Simulation summary

| Formula | System | Functional | Remark | Result |
|---|---|---|---|---|
| tetragonal (P42/nmc) HfO2:In with In at a cation-site fraction of 6.25% and compensating V_O at an O-site fraction of 1.56% | epitaxially strained to the (111) plane of the polar phase at 0% biaxial strain, in its own lowest-energy orientation, single Hf30In2O63 SQS | r2SCAN+rVV10 | the tetragonal cell is distorted, and is tetragonal only on average | average Bader charge per In atom 2.00 e; average Bader charge per Hf atom 2.73 e; average Bader charge per O atom -1.37 e |
| ZrO2 with the monoclinic P21/c structure, In acceptors on 6.25% of the cation sublattice, O-site vacancies (1.56%) providing charge compensation | epitaxially strained to the (001) plane of the polar phase at +2% biaxial strain, in its own lowest-energy orientation, single Zr30In2O63 SQS | r2SCAN+rVV10 | - | average Bader charge per In atom 2.00 e; average Bader charge per Zr atom 2.68 e; average Bader charge per O atom -1.34 e |
| amorphous In-Ga-O (In:Ga = 1:1) | - | DFT-r2SCAN | a learned potential made the glass | mean net Bader charge of In 1.96 e; mean net Bader charge of Ga 1.95 e; mean net Bader charge of O -1.30 e |